Simulation summary

Compound; Symmetry; System; Functional; Remark; E_surf [J/m2]; experiment
ZnCuPtTa; F4̄3m, No. 216; (110)-oriented surface, film thickness 8.7 Å; r2SCAN+D3(BJ)-ATM+SOC; doubtful: it includes the strain energy of another functional's geometry; 2.27; -
AgZr₂Hf; P4/mmm, No. 123; (110)-oriented surface, film thickness 11.1 Å; HSE06; doubtful: it includes the strain energy of another functional's geometry; 1.73; -
NiHfP; P6₃/mmc, No. 194; (112̄0)-oriented surface, film thickness 3.7 Å; MS-PBEl; doubtful: it includes the strain energy of another functional's geometry; 2.01; -
Pd₇ZrAs₂; I4/mmm, No. 139; (100)-oriented surface, film thickness 4.0 Å; HSE06; doubtful: it includes the strain energy of another functional's geometry; 1.25; -
In₂Hf₄BN; P3̄m1, No. 164; (101̄0)-oriented surface, film thickness 14.4 Å; PET-MAD-S 1.6 (machine-learned potential); -; 2.35; -
CrGeO₄; I4₁md, No. 109; (110)-oriented surface, film thickness 4.4 Å; HSE06; doubtful: it includes the strain energy of another functional's geometry; 1.07; -
AgLuCs₂F₆; Fm3̄m, No. 225; (110)-oriented surface, film thickness 12.9 Å; WC; doubtful: it includes the strain energy of another functional's geometry; 0.31; -
MnCo2Al; Fm-3m; (110) surface, 8.0 Å film; SevenNet-l3i5 (machine-learned potential); -; 2.00; -
RhHfGe; P6̄2m, No. 189; (101̄0)-oriented surface, film thickness 17.0 Å; r²SCAN; -; 2.38; -
InGaS2; P21/m; (010) surface, 7.3 Å film; HSE06; -; 0.22; -
NbZrSb; Pnma, No. 62; (100)-oriented surface, film thickness 3.7 Å; mBEEF; doubtful: it includes the strain energy of another functional's geometry; 1.91; -
AgAu₈; I4/mmm, No. 139; (110)-oriented surface, film thickness 6.1 Å; WC; doubtful: it includes the strain energy of another functional's geometry; 1.16; -
RuY₃Ba; Pmma, No. 51; (001)-oriented surface, film thickness 6.6 Å; r²SCAN; -; 0.58; -
Cu₃Pt₄W; I4/mmm, No. 139; (100)-oriented surface, film thickness 5.8 Å; r²SCAN; -; 2.26; -
HfPo; Fm3̄m, No. 225; (001)-oriented surface, film thickness 5.9 Å; PET-MAD-S 1.6 (machine-learned potential); -; -0.52; -
Sc₃Se₂S; Immm, No. 71; (100)-oriented surface, film thickness 7.5 Å; SevenNet-0 (machine-learned potential); -; 0.76; -
hcp Ni; P6₃/mmc, No. 194; (112̄0)-oriented surface, film thickness 3.7 Å; PBEsol; -; 2.67; Ni (Fm-3m): mean surface energy 2.28 J/m² (solid-vapor surface)
Al₃Cu₇Ag₂; Imm2, No. 44; (010)-oriented surface, film thickness 5.5 Å; r²SCAN; -; 1.83; -
K2MgGeSe4; I-42m; (100) surface, 11.9 Å film; WC; doubtful: it includes the strain energy of another functional's geometry; 0.26; -
AlGa₃Sc₂N₆; C2/m, No. 12; (100)-oriented surface, film thickness 4.5 Å; HISS+SOC; doubtful: it includes the strain energy of another functional's geometry; 2.66; -
PtIrCaSi₂; P4/nmm, No. 129; (100)-oriented surface, film thickness 6.1 Å; PET-OMAD-S (machine-learned potential); -; 1.52; -
BaCaZnP2; Cmc21; (100) surface, 6.3 Å film; PET-OMat-S (machine-learned potential); -; 0.78; -
CaYIr2Ga; Imm2; (100) surface, 10.1 Å film; PET-OMAD-S (machine-learned potential); -; 1.35; -
NiSrGe₂; R3̄m, No. 166; (112̄0)-oriented surface, film thickness 6.0 Å; HSE06; doubtful: it includes the strain energy of another functional's geometry; 0.87; -
SnTi₂; I4/mmm, No. 139; (001)-oriented surface, film thickness 13.5 Å; PBEsol; -; 2.84; -
MnMg₃O₄; I4/mmm, No. 139; (100)-oriented surface, film thickness 4.3 Å; r²SCAN; not the ground state; 0.95; -
MnRh2Al3; P4/mmm; (110) surface, 8.3 Å film; PET-OMat-S (machine-learned potential); -; 1.70; -
Zn₅Hf₄Mg; P4/mmm, No. 123; (110)-oriented surface, film thickness 4.6 Å; HSE06; doubtful: it includes the strain energy of another functional's geometry; 1.62; -
HgCd₂SSe₂; Cmc2₁, No. 36; (010)-oriented surface, film thickness 7.4 Å; SevenNet-l3i5 (machine-learned potential); -; 0.20; -
FrK2NbO4; I-42m; (100) surface, 13.0 Å film; HISS; doubtful: it includes the strain energy of another functional's geometry; 0.32; -
Pd₂ScY; P4/mmm, No. 123; (110)-oriented surface, film thickness 9.5 Å; LDA; doubtful: it includes the strain energy of another functional's geometry; 1.27; -
Ta₂S₃; P2₁/m, No. 11; (110)-oriented surface, film thickness 5.7 Å; PBEsol; -; 0.55; -